First-principles data

We ran r²SCAN on C49 HfSi2 [Cmcm] (r2SCAN structure, axes c < a < b) and found that its Fermi velocity averaged over the Fermi surface is 7.15 ×10⁵ m/s.

When a Si dangling bond back-bonded to three Si atoms near the Al2O3/Si(001) interface (0.9 Å into the Si from interface 1, the upper (001) face of Si against Al2O3, total charge 0, reaction: Si• + HF → Si-F + H) is calculated with RPBE (remark: one path at one site in one model; the released atom ends up bonded, not free; more than one step, with one saddle converged; not checked against measurements), the reverse activation energy is 0.35 eV.

We ran ωB97M-V//ωB97X-D3(BJ) on gaseous CrF (name: chromium monofluoride) and found that its Cr 4s component of the MO hosting the attached electron after geometry relaxation of the anion is 85 %, its residual weight of the relaxed anion's extra-electron orbital after projecting out the occupied free-atom shells is 12 % and its root-mean-square (RMS) radius of the orbital occupied by the extra electron in the geometry-optimized anion is 2.6 Å.

We ran PBE0-D3(BJ)//ωB97X-D3(BJ) on the electron-induced dipolar dissociation of gaseous HfF3 into F⁻ and HfF2⁺ (remark: not checked against measurements) and found that its reaction threshold energy from thermochemistry at 0 K is 11.05 eV.

When an O atom (bonded to 3 In and 1 Zn; 3.48 Å from the defect) at interstitial H (charge -1; as H on metal; nearest metals Zn at 1.6 Å, In at 1.9 Å, In at 2.9 Å, Zn at 3.1 Å and In at 3.5 Å) in amorphous In-Zn-O with In:Zn = 5:1 is calculated with r²SCAN (remark: not checked against measurements; a learned potential made the glass; usually not the lowest form at this charge; without the cell's charged background, about 0.2 eV higher per unit of positive charge; with the core hole its sign may differ), the ΔE_B(O 1s, initial state) with respect to the pristine-film O average is -0.01 eV and the initial-state O 1s core-level shift (CLS) from the same atom's binding energy in the pristine structure is 0.11 eV.

We ran harmonic transition-state theory on rev-vdW-DF2 on the reaction SiN* → N* + Si* on Ni-terminated δ-Ni2Si(100) (axes b < a < c) (remark: this method missed its lab check on barriers) and found that its log10(k_f/s⁻¹) at 200 °C is 2.8, its log10(k_f/s⁻¹) at 300 °C is 4.6 and its log10(k_f/s⁻¹) at 400 °C is 5.8.

We ran HSE06 on r²SCAN geometries on a Ga atom (bonded to 4 O at 1.81 to 1.94 Å) in amorphous In-Ga-Zn oxide (In:Ga:Zn = 1:3:2) (defect-free, quenched sample 4) (remark: such values missed their lab check; a learned potential made the glass) and found that its ⁷¹Ga quadrupole coupling C_Q (eQV_zz/h) is 27.8 MHz.

When an O vacancy near the interface of amorphous SiO2 on amorphous InGaZnO4 (model 2) (5.4 Å into the amorphous SiO2 from interface 1, total charge 0, reaction: Si-Si + H2S → Si-SH + H-Si) is calculated with HSE (remark: one path at one site in one model; an end point may not be fully relaxed; not checked against measurements), the initial-state energy relative to the isolated neutral site and gas-phase H2S is 0.42 eV, the energy of the transition state with respect to the neutral site plus free H2S is 2.59 eV and the final-state energy on the reaction path, measured from the unreacted neutral site and isolated H2S is 0.80 eV.

We ran r²SCAN on titanium disilicide (TiSi2) [#70] (C54 crystal, b axis shortest and c longest, stretched parallel to [101], all but the axial stress relaxed) and found that its separation of the neighboring silicon atoms pulled apart most under tensile loading to 0% strain is 2.519 Å, its separation of the neighboring silicon atoms pulled apart most under tensile loading to 1% strain is 2.529 Å, its separation of the neighboring silicon atoms pulled apart most under tensile loading to 2.5% strain is 2.545 Å, its separation of the neighboring silicon atoms pulled apart most under tensile loading to 5% strain is 2.576 Å, its separation of the neighboring silicon atoms pulled apart most under tensile loading to 7.5% strain is 2.612 Å and its separation of the neighboring silicon atoms pulled apart most under tensile loading to 10% strain is 2.651 Å.

We ran scalar-relativistic r²SCAN on an isolated pair of neutral Sn atoms (lowest electronic state found, head-on collision, by centre-of-mass energy) (remark: not checked against measurements) and found that its classical turning point at 1000 eV is 0.728 Å and its classical turning point at 3000 eV is 0.526 Å.

When C at the asymmetric 35.4° grain boundary (1 -4 1)/(-11 -4 5) (Σ27) in bcc Mo (lowest arrangement found, 1.58 solute atoms per nm²) is calculated with r²SCAN (remark: not checked against measurements; the solute changed the boundary's structure), the mean segregation energy per solute atom from the most favorable site in bulk Mo, negative if bound is -2.84 eV.

When the bcc W(110) / Al-terminated θ-CuAl2(110) junction (listed from the bottom up, matched at 11:4 surface cells, strained by up to 2.3%, each crystal's close-packed rows turned from the last one's by 13°) is calculated with RPBE (remark: the same calculation in r2SCAN missed its lab check; an idealized interface; a lower structure may exist), the W_adh, CuAl2 on W is 3.07 J m-2.